DFT results

Formula	Space group	System	Functional	Maximum long-time d-shell magnetic moment in the paramagnetic phase [Bohr magnetons]	Largest instantaneous d-shell magnetic moment [Bohr magnetons]	Quasiparticle mass enhancement factor m*/m_b
Co2HfSi2	I4/mmm, tetragonal	-0.75% (100) biaxial strain	PBEsol+DMFT	0.131	1.344	1.242